Task: estimate the vdW-DF result for a Sb_Te center in WMoS3Te in P3m1 (1 in 4) (remark: doubtful: it includes the strain energy of another functional's geometry).
Answer: ΔE_sub 0.84 eV

Q: What does r2SCAN give for a Ga_Ge center (4-fold site) in ordered Sn1.5Ge1.5N4 in Imm2 (1 in 6) (remark: doubtful: it includes the strain energy of another functional's geometry)?
A: The ΔE_sub is 0.27 eV.

Task: estimate the MACE-MPA-0 (machine-learned potential) result for a Hf_Zr center in Ba2ZrTiO6 in Fm-3m (1 in 4).
Answer: ΔE_sub -0.68 eV

Q: What does r2SCAN give for a Ge_In center in In2AlP2Sb in I-4m2 (1 in 10) (remark: doubtful)?
A: The ΔE_sub is 1.30 eV.

Task: estimate the LDA result for a Sb_Pd center in potassium tetrachloropalladate in P4/mmm (1 in 4).
Answer: ΔE_sub 0.19 eV

Q: What does PBEsol give for a Sb_S center (site 1 of 3) in Pb3Sn2S5 in C2/m (1 in 15) (remark: doubtful: the k-mesh, or the interpolation on it, may be too coarse)?
A: The ΔE_sub is 1.50 eV.

Task: estimate the MACE-MPA-0 (machine-learned potential) result for P substituting for N (next to 2 Ti and 4 Zr) in ZrTiN2 in P4/mmm (1 in 16).
Answer: ΔE_sub 2.70 eV

Q: What does PBEsol give for a B_C center in Si7C in P-1 (1 in 4) (remark: doubtful: it relaxed to a cell whose proportions differ from the given one's by over 8%)?
A: The ΔE_sub is -0.76 eV.